DFT results

| Formula | Space group | System | Method | Remark | Result | lab value |
|---|---|---|---|---|---|---|
| ScInN2 | Cm | - | DFT (PBEsol) | - | hole mass (harmonic mean over directions) 0.681 m_e | - |
| BiSbO4 | Cmmm, No. 65 | - | mBJ | - | hole mass (harmonic mean over directions) 0.822 m_e | - |
| AgCuO (silver copper oxide) | Cmcm, No. 63 | (100) biaxial strain, ε_∥ = +3%, ε_⊥ = 0 | DFT (PBEsol) | - | hole mass (harmonic mean over directions) 0.944 m_e; energy relative to the unstrained cell 9.042 meV/atom; mean in-plane stress, positive in tension 3.520 GPa | - |
| Cs2Pt3S2Se2 | Fmm2, No. 42 | under uniaxial strain of +3% in the [100] direction | DFT-LDA | - | hole mass (harmonic mean over directions) 1.107 m_e | - |
| InGa7Se8 | P3m1 | +3.6% shear strain between [1-100] and [0001] | r2SCAN+rVV10 | - | hole mass (harmonic mean over directions) 0.306 m_e | - |
| calcite CaCO3 | R-3c, No. 167 | (0001) biaxial strain, ε = +0.8% | DFT (PBE) | - | hole mass (harmonic mean over directions) 2.518 m_e | - |
| PbSnO2 (lead tin oxide) | - | two-dimensional (2D) nanosheet, ε_yy = +2%, other strain components zero, y in-plane and ⊥ shortest lattice vector | DFT-LDA | - | hole mass (harmonic mean over directions) 4.140 m_e; energy relative to the unstrained cell 1.662 meV/atom; uniaxial stress, positive in tension 0.714 N/m | - |
| ordered Ga0.75Al0.25P | P3m1, No. 156 | - | r2SCAN meta-GGA | - | hole mass (harmonic mean over directions) 0.311 m_e | - |
| ordered Ga4Sn0.5Ge0.5O8 | P-1, No. 2 | (010) biaxial strain, ε = -3% | PBEsol+D3 | doubtful | hole mass (harmonic mean over directions) 2.940 m_e | - |
| PbSb2O6 | P-31m, No. 162 | (10-10) biaxial strain, ε_∥ = +2.4%, ε_⊥ = 0 | r2SCAN meta-GGA | - | hole mass (harmonic mean over directions) 0.706 m_e; energy relative to the unstrained cell 11.62 meV/atom; mean in-plane stress, positive in tension 4.997 GPa | - |
| HfWO5 | Pmc21 | - | DFT (PBEsol) | doubtful | hole mass (harmonic mean over directions) 5.385 m_e | - |
| CdZnGa4O8 | F-43m | - | DFT (PBE) | doubtful | hole mass (harmonic mean over directions) 1.937 m_e | - |
| Mn2AsPO6 | - | sheet | DFT (PBEsol) | not the ground state | hole mass (harmonic mean over directions) 1.239 m_e; largest spin moment on one atom 4.404 μB | - |
| GaBP2 | P3m1 | - | GLLB-SC | - | hole mass (harmonic mean over directions) 0.335 m_e | - |
| SbSI | Pnma, No. 62 | +3% [010]/[100] shear strain | DFT-LDA | - | hole mass (harmonic mean over directions) 0.421 m_e; energy relative to the unstrained cell 1.060 meV/atom; shear stress 0.407 GPa | - |
| LaTa3O9 (lanthanum tantalum oxide) | C2/m, No. 12 | under uniaxial strain of -0.8% in the [001] direction | DFT (PBEsol) | doubtful | hole mass (harmonic mean over directions) 1.633 m_e | - |
| ordered Sn0.5Si0.5O2 | P6_3, No. 173 | - | LDA+U | - | hole mass (harmonic mean over directions) 2.683 m_e | - |
| SiO2 | P6422 | - | r2SCAN meta-GGA | doubtful | hole mass (harmonic mean over directions) 2.971 m_e | - |
| InP2N3 | Cm | - | LAK | - | hole mass (harmonic mean over directions) 0.631 m_e | - |
| ordered Cd0.5Hg0.5S | Pmn2_1, No. 31 | - | DFT (PBEsol) | doubtful: the gap is so narrow that the bands may be inverted | hole mass (harmonic mean over directions) 0.091 m_e | - |
| ordered ZnS0.5Se0.5 | P3m1, No. 156 | - | DFT (PBEsol) | - | hole mass (harmonic mean over directions) 0.360 m_e | - |
| LiCaP (lithium calcium phosphide) | P-62m, No. 189 | - | rSCAN | - | hole mass (harmonic mean over directions) 0.352 m_e | - |
| MgHfO3 (magnesium hafnium oxide) | P4mm, No. 99 | - | LDA+U | doubtful | hole mass (harmonic mean over directions) 1.742 m_e | - |
| InAl2Sb3 (indium aluminum antimonide) | P3m1, No. 156 | - | PBEsol+SOC | - | hole mass (harmonic mean over directions) 0.072 m_e | - |
| ordered AlAs0.25Sb0.75 | R3m, No. 160 | (0001) biaxial strain, ε = +3% | DFT (PBEsol) | doubtful: the gap is so narrow that the bands may be inverted | hole mass (harmonic mean over directions) 0.275 m_e | - |
| ordered Mg0.5Cd0.5SnO3 | R3, No. 146 | +4.5% axial strain along [0001] at fixed cross-section | DFT (PBEsol) | - | hole mass (harmonic mean over directions) 2.209 m_e; energy relative to the unstrained cell 13.03 meV/atom; uniaxial stress, positive in tension 7.855 GPa | - |
| orthorhombic MgSiN2 | Pna2_1, No. 33 | +4.5% [010]/[001] shear strain | DFT-LDA | - | hole mass (harmonic mean over directions) 1.361 m_e; energy relative to the unstrained cell 8.261 meV/atom; shear stress 5.627 GPa | - |
| ordered In0.5Ga0.5S | P-6m2, No. 187 | - | PBE+D3(BJ) | - | hole mass (harmonic mean over directions) 0.333 m_e; shear modulus (Hill average) 18.82 GPa; Young's modulus (Hill average) 47.34 GPa; elastic constant C11 89.80 GPa; elastic constant C12 28.23 GPa | - |
| Rb2Pd3Te4 (rubidium palladium telluride) | Fddd, No. 70 | - | LAK | - | hole mass (harmonic mean over directions) 0.712 m_e | - |
| LaBiAl2O6 (lanthanum bismuth aluminum oxide) | P4/mmm, No. 123 | with the lattice vectors of LaYAl2O6 | DFT (PBE) | doubtful | hole mass (harmonic mean over directions) 1.253 m_e | - |
| γ-CuI | F-43m, No. 216 | - | GFN1-xTB (tight binding) | - | hole mass (harmonic mean over directions) 0.826 m_e; shear modulus (Hill average) 16.98 GPa; Young's modulus (Hill average) 46.03 GPa; elastic constant C11 66.46 GPa; elastic constant C12 46.50 GPa | hole mass 1.4 m_e (γ), C11 45.1 GPa (sphalerite), C12 30.7 GPa (sphalerite) |
| WMoSSe3 | P3m1 | +4.5% shear strain between [1-100] and [11-20] | rev-vdW-DF2 | - | hole mass (harmonic mean over directions) 0.903 m_e; energy relative to the unstrained cell 9.576 meV/atom; shear stress 3.422 GPa | - |